Computed values

According to MEAM (force field), wurtzite AlN (P63mc) (+1% uniaxial strain along [1-100], other dimensions held) has a total energy per atom referenced to zero strain of 1.057 meV atom⁻¹ and an applied uniaxial stress (σ > 0 for tension) of 3.210 GPa. According to LDA, TaNb2C3 (Immm) has a lattice constant a of 3.127 Å, a unit-cell parameter b of 4.422 Å, a cell parameter along the c axis of 9.385 Å, a ρ of 10.31 g/cc, an average nearest-neighbour interatomic distance of 2.204 Å and a shortest bond length from Ta to its first coordination sphere of 2.197 Å. At the rSCAN level, SrCu2Ga (R-3m) (remark: doubtful: it includes the strain energy of another functional's geometry) shows a formation enthalpy of -0.27 eV per atom. According to r²SCAN, Ti4PtNi3Si4 (Pm) (+2.4% biaxial strain in the (001) plane, other dimensions held) (remark: doubtful: the average over energy may be far from the value at the Fermi level itself, and can even change the other way) has an electronic DOS in a window of about ±0.4 eV centered on the Fermi energy of 0.501 states/eV per atom. At the HSE06@PBE level, Rb2MgF4 (I4/mmm) (lattice fixed to that of K2MgF4) shows a computed minimum direct band gap of 9.475 eV. Experimentally, CuInS1.5Se0.5 (alloy, I-42d) has a band gap of 1.3 eV (film, spray pyrolysis). At the HSE06 level, Cu2In2S3Se (C2) (-1.5% (001) biaxial strain) shows a computed minimum direct band gap of 0.740 eV. According to PBE+D3(BJ), Mg2AsBr (R3m) (2 GPa) has a cell volume per atom of 26.2 Å3/atom. At the PBE+U level, MnPd3O4 (Pm-3n) shows a net magnetic moment μ of 0.00 μ_B/atom.